When the (120) surface of perovskite YGaO3 [Pnma] is calculated with r2SCAN+rVV10, the surface formation energy is 1.80 J/m^2.
When Sc$_{4}$TiCo$_{5}$ [P4/mmm, #123] is calculated with r2SCAN (on a learned potential's structures, which DFT didn't relax again where its forces were small, with any size correction from that potential's own relaxations), the 3D migration barrier of interstitial H is 0.949 eV.
When Ca$_{2}$ZnO$_{3}$ [Cmc2$_{1}$, #36] is calculated with HSE06, the computed bandgap energy is 4.08 eV.
When a neutral N vacancy in ScTiN2 [R-3m] (N-rich) is calculated with r2SCAN, the energy of formation is 3.82 eV.
We ran r2SCAN+rVV10 on BaSe$_{2}$ [C2/c, #15] and found that its ΔH$_{f}$ is -1.63 eV/atom.
We ran r2SCAN+rVV10 on Sr$_{2}$CuO$_{4}$ [I4/mmm, #139] (remark: with most of the surface rearranged) and found that its elongation ratio of the Wulff shape is 1, its flatness of the equilibrium crystal shape is 1.35, its fractional area of the dominant set of symmetry-equivalent faces on the Wulff polyhedron is 50 %, its weighted surface energy of the Wulff shape is 1.033 J/m^2, its ΔE$_{f}$ (5 nm particle) is -1.984 eV/atom and its ECS sphericity is 0.91.
When AsTeSe2 [P1] is calculated with r2SCAN+D4, the vacuum-level shift from one side of a freestanding layer to the other is 0.56 eV.
When ZrNi$_{2}$Si$_{2}$ [I4/mmm, #139] is calculated with r2SCAN, the elongation ratio of the Wulff shape is 1, the flatness of the equilibrium crystal shape is 1.28, the weighted surface energy of the Wulff shape is 1.95 J/m^2, the ΔE$_{f}$ (5 nm particle) is -0.629 eV/atom and the ECS sphericity is 0.92.
We ran HSE06 on La$_{2}$Si$_{3}$O$_{9}$ [P6$_{3}$/m, #176] and found that its ΔH$_{f}$ is -3.23 eV/atom.
When PtTe [R-3m, #166] is calculated with r2SCAN+D4, the net magnetization is 0.00 μB per atom.
We ran r2SCAN on RbInTe2 [I4/mcm] and found that its bulk modulus B$_{0}$ is 18 GPa.
We ran r2SCANh on Ag16Ga7SbB8S32 [P1] (no spin) and found that its computed bandgap energy is 2.29 eV.
We ran r2SCAN on the ErPt$_{2}$Cu(100) surface [P4/mmm, #123] and found that its surface formation energy is 1.73 J/m^2.
When Nd$_{4}$Cu$_{2}$O$_{7}$ [C2/m, #12] is calculated with HSE06 (remark: 4f levels left out), the computed lowest direct bandgap is 3.54 eV.
We ran r2SCAN+rVV10 on Gd$_{3}$InN [Pm-3m, #221] and found that its shear modulus G is 62 GPa and its E is 152 GPa.
When the Sc$_{6}$As$_{2}$S(310) surface [C2/m, #12] is calculated with r2SCAN, the surface formation energy is 1.00 J/m^2.
We ran r2SCAN on Fe$_{4}$Ni$_{3}$ [I4/mmm, #139] and found that its net magnetization is 1.89 μB per atom.
When the (11-20) surface of WGe2 [P6222] is calculated with r2SCAN, the workfunction is 4.41 eV.
When Gd$_{3}$SnO [Pm-3m, #221] is calculated with r2SCAN, the crystallographic density D$_{x}$ is 8.90 g cm⁻³, the ΔE vs. competing phases is 104 meV/atom, the energy of cohesion is 5.22 eV/atom and the N(E$_{F}$) is 0.62 per eV per atom.
When BaCuTe2 [P4/nmm] is calculated with r2SCAN+rVV10, the mean atomic volume is 30.4 Å^3/atom.
When WSb$_{2}$O$_{6}$ [P-1, #2] is calculated with derived from HSE06, and from the study of doping limits (r2SCAN, against HSE06's band edges), the energy difference between the n-type and p-type doping limits is 1.81 eV.
We ran RPBE on the Fe$_{6}$Ga$_{2}$B(10-10) surface [P-62m, #189] and found that its RPBE adsorption energy of O is -0.51 eV, its RPBE adsorption energy of C is 2.07 eV and its RPBE adsorption energy of C relative to that of O is 2.58 eV.
When arsenopyrite-type FeSbS is calculated with a search for surface states (r2SCAN) (remark: may differ on a face or cut of like energy), the computed extent of unoccupied surface states into the band gap is 0.35 eV, the computed extension of filled surface states into the gap from the valence band edge is 0.29 eV and the computed portion of the bandgap spanned by surface states is 0.64 eV.
We ran r2SCAN+rVV10 on In$_{3}$SbTe$_{2}$ [Immm, #71] (remark: 64% if the elements aren't told apart) and found that its fractional area of the dominant set of symmetry-equivalent faces on the Wulff polyhedron is 50 %.
When HgGaSbTe [Pmn2$_{1}$, #31] is calculated with r2SCAN+rVV10, the ΔH$_{f}$ is -0.19 eV/atom.
We ran r2SCAN on the FeCo$_{3}$Ni$_{3}$(21-30) surface [P6$_{3}$/m, #176] and found that its workfunction is 4.71 eV.
When HfS [Fm-3m] is calculated with r2SCAN, the crystallographic density D$_{x}$ is 10.25 g cm⁻³, the energy of cohesion is 5.90 eV/atom and the N(E$_{F}$) is 0.579 per eV per atom.
We ran BEEF-vdW, on RPBE's structures on the Ta$_{2}$V$_{3}$C$_{4}$(31-2) surface [C2/m, #12] and found that its E$_{ads}$ of CO (BEEF-vdW) is -1.51 eV.
When the (110) surface of CrTa2O6 [P42/mnm] is calculated with r2SCAN+rVV10 (remark: the crystal distorts in a learned potential), the EA (semi-local DFT) is 4.29 eV and the IE (semilocal DFT) is 4.57 eV.
We ran r2SCAN on the Sc$_{3}$MgIn(100) surface [Cmcm, #63] and found that its workfunction is 3.64 eV.
When a neutral Hg vacancy in HgCd$_{4}$Te$_{5}$ [R3m, #160] (Hg-rich growth conditions) is calculated with r2SCAN+rVV10, the energy of formation is 1.53 eV.
When a H interstitial in 2H-WS$_{2}$ is calculated with the study of a defect in HSE06 (with r2SCAN+rVV10's lattice and size correction), the acceptor transition level of the defect above the valence band maximum (HSE06) is 1.27 eV, the min(E$_{T}$ − E$_{V}$, E$_{C}$ − E$_{T}$) for the deepest defect level in HSE06 is 0.50 eV, the depth of the hydrogen interstitial donor level below the conduction band edge, from HSE06 is 0.50 eV and the HSE06 ΔE$_{form}$(H_i, q = +1) at the top of the valence band with the chemical potential taken from H$_{2}$ gas is 1.56 eV.